First-principles data

Ru(0001) (clean) vs. a-SiO2 (4.1 OH nm⁻²), initial uptake of bis(2,4-dimethylpentadienyl)ruthenium after the inhibitor aniline (100 Pa; a layer with a one-molecule gap in each cell wherever it stays), precursor pressure of 10 Pa / transition-state theory on optB88-vdW//r2SCAN+rVV10 (no better than guessing on published processes) (remark: r2SCAN+rVV10 missed its lab check on sticking probabilities; first steps on ideal surfaces, not a film's selectivity; one patch of a glass that a learned potential made; the limits are for a further step that takes 1 s or no time; the slab has a lower form; this approach missed its lab check on selectivity; uptake on Ru(0001) may be too high; uptake on SiO2 is rough) / lower bound on the uptake rate on Ru(0001) relative to that on SiO2 at 150 °C, as log10 0.0 / upper bound for the uptake rate on Ru(0001) relative to that on SiO2, as log10, at 150 °C 6.0